Compound; Symmetry; Case; Method; Remark; Result
Co(CO)3(NO) adsorbed on H-terminated Si(111), with one H on each top Si atom; -; non-dissociative adsorption, θ = 0.87 nm⁻²; rev-vdW-DF2//r²SCAN+rVV10; not checked against measurements; adsorption energy (negative if bound) -0.27 eV
tetragonal tantalum trialuminide (TaAl3); I4/mmm; D0₂₂, uniaxial deformation normal to (110) with the transverse lattice clamped; DFT (r2SCAN); -; "in-plane normal stress (along [001], at the highest stress, positive in tension) 9.03 GPa; in-plane normal stress (perpendicular to [001] in the plane, at the highest stress, positive in tension) 5.84 GPa; shortest Ta-Al distance (among the unstrained crystal's neighbours, at the highest stress) 2.71 Å; longest Ta-Al distance (among the unstrained crystal's neighbours, at the highest stress) 3.28 Å; shortest Al-Al distance (among the unstrained crystal's neighbours, at the highest stress) 2.71 Å; longest Al-Al distance (among the unstrained crystal's neighbours, at the highest stress) 3.28 Å"
reaction Ru(C6H6)(chd)* → Ru(cyclo[CCHCHCHCHCH])(chd)* + H* on Al-terminated RuAl(100) precovered with 6.2 CH3 per nm²; -; 1.61 nm² cell, chd: 1,3-cyclohexadiene; harmonic transition-state theory on r²SCAN+rVV10//rev-vdW-DF2; "the same calculation in rev-vdW-DF2 missed its lab check on clean surfaces' barriers; the barrier may be too high, as the path starts above the reactants' lowest state; may be too fast, as any rise to the separated fragments isn't counted"; "log10 of the forward rate constant in s⁻¹ (200 °C) -9.5; log10 of the forward rate constant in s⁻¹ (300 °C) -5.7; log10 of the forward rate constant in s⁻¹ (400 °C) -3.0; log10 of the reaction probability per collision from the gas (300 °C, if the layer doesn't block it) -16.1"
α-cristobalite SiO2(101) with 4.9 single silanols per nm²; -; "reaction Ge-O-H* + AlMe3 → Ge-O-AlMe2* + CH4 (next cycle's ligand exchange; following O-H* + GeCl4 → O-GeCl3* + HCl and then O-GeCl3* + H2O → O-GeCl2(OH)* + HCl and then O-GeCl2(OH)* + H2O → O-GeCl(OH)2* + HCl and then O-GeCl(OH)2* + H2O → O-Ge(OH)3* + HCl; the grafted Ge is bonded to one O of the surface), 1.63 nm² cell"; HSE06-D3(BJ)//r²SCAN+rVV10; -; "calculated gap of the thin slab with its surface states (before the step) 7.57 eV; highest occupied level of the slab (before the step, relative to vacuum) -9.00 eV; lowest unoccupied level of the slab (before the step, relative to vacuum) -1.44 eV; calculated gap of the thin slab with its surface states (at the transition state) 5.63 eV; calculated gap of the thin slab with its surface states (after the step, with any gaseous product gone) 6.20 eV; highest occupied level of the slab (after the step, with any gaseous product gone, relative to vacuum) -7.64 eV"
4H-SiC(11-20) with 14.9 S per nm² adsorbed onto the initially bare surface; -; surface area of 1.07 nm² per cell; r²SCAN+rVV10; a rebuilt layer, which a real surface needn't reach; "mean Bader charge before the modification (surface Si bonded to 1 S of the added atoms) 2.86 e; mean Bader charge after the modification (surface Si bonded to 1 S of the added atoms) 2.83 e; mean length of the intact back bonds to C before the modification (surface Si bonded to 1 S of the added atoms) 1.863 Å; mean length of the intact back bonds to C after the modification (surface Si bonded to 1 S of the added atoms) 1.876 Å"
cubic yttrium(III) oxide; Ia-3; N replacing O complexed with the Y vacancy, charge -3, spin 1/2, on the Y site with 6 O at a mean 2.28 Å, about C1 symmetry, nucleus: Y with 5 O at 2.12 to 2.40 Å and 1 N at 2.31 Å, 2.31 Å from the atom with the most spin; DD-PBE0 on HSE06 geometries; -; net spin on the atom (in its Voronoi cell) 0.009 electrons
RhH(CO)4* dissociation to Rh(CO)4* + H* at the (111) surface of rhodium; -; -; optB88-vdW//rev-vdW-DF2; "this method puts whole depositions too far uphill; a bond is so stretched that an adsorbate may be little more than its pieces; a ligand is bound by another atom than usual"; reaction energy (each species adsorbed separately) -0.85 eV
zinc-blende GaAs; F-43m; O on As's site next to Si on Ga's site, charge -1, spin 1/2, about Cs symmetry, nucleus: Si with 1 O at 1.60 Å and 3 As at 2.37 to 2.50 Å, part of the defect, 3.8 Å from the atom with the most spin; r²SCAN on HSE06 geometries; "this charge is never the stable one; rough, as it's sensitive to the k-mesh; the isotropic part lacks core polarization"; "isotropic ²⁹Si hyperfine coupling a 0.24 MHz; axial ²⁹Si hyperfine coupling b (A∥ = a + 2b) 0.12 MHz"
Si–Si bond cleavage in the silicon cluster model SiH2(OH)-SiH3 by HF2⁻ in the presence of NH4⁺ in aqueous solution; -; 3 additional explicit water molecules, 1 M preassociated etchant, associative pathway; DLPNO-CCSD(T)/CBS//B3LYP-D4 plus ωB97M-V/SMD solvation; "this method missed its lab check; the change with temperature is unreliable; rough, as its top isn't a saddle"; log10 of the Eyring rate per bond in s⁻¹ (80 °C, 1 mol/L of preassociated etchant) -0.4
amorphous indium-zinc oxide (1:1 In:Zn); -; "O atom (bonded to 4 In; 3.29 Å from the defect) at an O vacancy with one H 2.0 Å away (charge -1; as H on metal; the missing O was bonded to 3 In and 1 Zn; the metals nearest to the vacant site are Zn at 1.5 Å, In at 2.0 Å, In at 2.3 Å, In at 2.8 Å and In at 3.0 Å)"; HSE06 on r²SCAN geometries; "such values missed their lab check; a learned potential made the glass; it may ionize in a larger cell; metals trap two of the electrons, and in HSE06 such forms are almost never as stable as charge +1"; quadrupole coupling C_Q of ¹⁷O -3.65 MHz
SiF4 adsorbed on F-precovered (14.8 nm⁻²) Si-terminated Mo3Si(110); -; in-plane cell area 1.35 nm²; rev-vdW-DF2; "this method missed its lab check on clean surfaces; the surface itself rearranges; the layer rearranges into a lower form than its reference; may include a further rebuilding of the surface"; "adsorption energy (negative if bound) -0.21 eV; change in adsorption energy from the clean surface (positive if weaker) 0.00 eV"
As-vacancy defect near the interface of pseudomorphically strained In0.5Al0.5As on In0.5Ga0.5As(001); -; 2.2 Å into In0.5Al0.5As from interface 1, local environment 2 Al + 2 In; HISS; "one site in one model; the same calculation in HSE06 missed its lab check"; "effective correlation energy U (charge +2) -0.54 eV; effective correlation energy U (charge +1) 1.49 eV; effective correlation energy U (charge 0) -0.08 eV"
cubic MgZn7Se8; F-43m; O replacing Se, ordered alloy, 16e, local environment 3Zn+1Mg, average bond 2.47 Å; DD-RSH-CAM; -; "distance from the O atom to its nearest neighbour, Mg (charge 0) 1.99 Å; displacement of the O atom from the lattice site (charge 0) 0.02 Å"
amorphous In-Zn oxide (In:Zn = 1:2); -; Zn atom (bonded to 4 O at 1.92 to 2.11 Å), defect-free, quenched sample 5; LAK on r²SCAN geometries; "such values missed their lab check; a learned potential made the glass"; quadrupole coupling C_Q of ⁶⁷Zn 24.9 MHz
ZnF2(110) surface; -; ligand transfer F* + SnCl4 → Cl* + SnFCl3, which hands Cl to a top Zn atom (originally bonded to 5 F), surface area of 1.65 nm² per cell; ωB97M-V//r²SCAN+rVV10; "not checked against measurements; the product has a lower form"; "reaction energy (from the separated reactants to the separated products) 0.59 eV; desorption energy of the gaseous product 2.29 eV"
N occupying a lattice site of Si with additional H near the interface between a film of Si3N4 and its Si(001) substrate; -; 2.1 Å deep in Si, measured from interface 1; HISS; "one site in one model; one charge is only metastable; includes a wider rearrangement of the stack; its depth differs with its charge; the same calculation in HSE06 missed its lab check"; "transition level above valence band of Si (0/-1) 1.85 eV; transition level above valence band of Si (-1/-2) 2.10 eV"
gaseous SiPh(OMe)2; -; name: dimethoxo(phenyl)silicon; G0W0@ωB97X-D3(BJ)//ωB97X-D3(BJ); not checked against measurements; "binding energy of occupied level 1 (counted from the highest, with levels of like energy grouped) 7.5 eV; binding energy of occupied level 2 (counted from the highest, with levels of like energy grouped) 9.1 eV; binding energy of occupied level 3 (counted from the highest, with levels of like energy grouped) 9.3 eV; binding energy of occupied level 4 (counted from the highest, with levels of like energy grouped) 10.8 eV; binding energy of occupied level 5 (counted from the highest, with levels of like energy grouped) 11.2 eV; binding energy of occupied level 6 (counted from the highest, with levels of like energy grouped) 11.4 eV"
aqueous HF + H3O⁺ etch step on an oxidized W nitride surface (cluster WO2(OH)-NHWO2OH, W-N bond broken); -; with 3 extra waters treated explicitly, 1 mol L⁻¹ preassembled etchant, metal first coordinates the incoming group; r²SCAN-D4/SMD//B3LYP-D4; "this method missed its lab check; the change with temperature is unreliable; the metal has fewer neighbors than in many solids, so may react far more easily than its film; the metal may hold too few waters; ωB97M-V's barriers on metals are below measured ones; forms with a further bridge, which can be much lower, were left out"; log10 of the Eyring rate per bond in s⁻¹ (80 °C, 1 mol/L of preassociated etchant) 9.3
clean (110) surface of molybdenum; -; band of the antisymmetric W-F stretch of F bonded to Mo and W (2 modes per cell) at the reacting site before the step WF5* → WF4* + F* (earlier: WF6 dissociates at its bond to F), in-plane cell area of 1.1 nm²; DFT-PBEsol; such values missed their lab check in r2SCAN+rVV10; harmonic wavenumber (intensity-weighted mean) 499 cm-1
reaction Ir(EtCp)(cod)* + O* → Ir(cod)* + cyclo[C(CH2CH3)(O)CHCHCHCH]* on Ir(100); -; cod: 1,5-cyclooctadiene; harmonic transition-state theory on RPBE//rev-vdW-DF2; "the path may rise further; only an estimate, as no saddle converged"; "log10 of the forward rate constant in s⁻¹ (200 °C, per site at unit coverages) 5.9; log10 of the forward rate constant in s⁻¹ (300 °C, per site at unit coverages) 7.1; log10 of the forward rate constant in s⁻¹ (400 °C, per site at unit coverages) 7.9; log10 of the backward rate constant in s⁻¹ (300 °C, per site at unit coverages) -15.0"
oxidation by aqueous H2O2 of the Si–Si bond in silicon modeled as a Si(SiH3)2(OH)–SiH3 cluster; -; with 4 extra water molecules treated explicitly, 1 mol L⁻¹ etchant, oxidation via a multistep mechanism; ωB97M-V/SMD//B3LYP-D4; "this method missed its lab check; in ωB97M-V/SMD it lies below a neighboring minimum, so is no barrier from that side"; Gibbs energy of the first transition state relative to the separated reactants (Si-O forms and H transfer, 25 °C) 74.1 kJ/mol
bare Pd(111); -; Si atom (bonded to N and 3 C) of intact adsorbed SiMe3(NMe2), coverage 0.95 per nm²; PBEsol ΔSCF on r²SCAN+rVV10 geometries; not checked against measurements; core-level Si 2p3/2 binding-energy shift (relative to Si bonded to N and 3 C in gaseous SiMe3(NMe2), after adding the adsorbate-free surface's work function) 0.08 eV
Mg atom dissolved interstitially in amorphous Ta3N5; -; ε_F = E_g/2, referenced to the VBM; PBEsol on r²SCAN geometries; "not checked against measurements; a learned potential made the glass"; most stable charge state 2 e
the transition state of the gas-phase insertion MoCp2Cl2 + SiF2 → Mo(SiClF2)Cp2Cl; -; singlet path; ωB97X-D3(BJ); spin-contaminated; "Mo-Cl distance (breaking bond) 2.93 Å; Mo-Cl Mayer bond order (breaking bond) 0.36; Mo-Si distance (forming bond) 3.21 Å; Mo-Si Mayer bond order (forming bond) 0.45; Si-Cl distance (forming bond) 2.19 Å; Si-Cl Mayer bond order (forming bond) 0.85"